First-principles data

PBEsol+U predicts that Y2Ru2O7 pyrochlore has an optical dielectric constant of 7.21, a phonon contribution to the static permittivity of 12.5, a refraction index of 2.68, a double refraction of 0.000, a normal-incidence reflectivity from ε∞ of 0.209 and an electronic polarizability of 20.8 Å³ per formula unit.